Ca on Hf's site next to a vacancy of O in monoclinic HfO2 (space group P21/c) (charge -1, spin 1/2, on the O site with 3 Hf at a mean 2.08 Å, about C1 symmetry, nucleus: Hf with 7 O at 2.04 to 2.25 Å, 3.38 Å from the atom with the most spin) was studied in PBEsol on HSE06 geometries (remark: hardly checked against measurements for such a metal; the orbital term is left out, and may be large; the isotropic part lacks core polarization), where its A_iso(¹⁷⁷Hf) equals 19.1 MHz and its axial part (A∥ − A_iso)/2 of the ¹⁷⁷Hf hyperfine tensor equals 0.46 MHz.